[PET-OMat-S (machine-learned potential)] B₅Al₂Sb₇ (#119): Hill shear modulus = 44.08 GPa, Young's modulus (Voigt–Reuss–Hill average) = 111.0 GPa, C11 = 144.4 GPa, C12 = 26.33 GPa, C13 = 54.59 GPa, C33 = 134.1 GPa
[DFT-r2SCAN] Hg2Cd3S3Te2 (R3m): Hill shear modulus = 14.24 GPa, Young's modulus (Voigt–Reuss–Hill average) = 38.95 GPa, C11 = 72.87 GPa, C12 = 38.47 GPa, C13 = 34.72 GPa, C33 = 81.31 GPa
[PET-OMat-S (machine-learned potential)] MoSn₄ (#121): Hill shear modulus = 31.92 GPa, Young's modulus (Voigt–Reuss–Hill average) = 84.10 GPa, C11 = 95.98 GPa, C12 = 58.08 GPa, C13 = 62.78 GPa, C33 = 147.8 GPa
[MACE-MPA-0 (machine-learned potential)] Au₂Cu₂O₃ (#141): Hill shear modulus = 17.35 GPa, Young's modulus (Voigt–Reuss–Hill average) = 49.03 GPa, C11 = 114.9 GPa, C12 = 59.85 GPa, C13 = 92.92 GPa, C33 = 195.9 GPa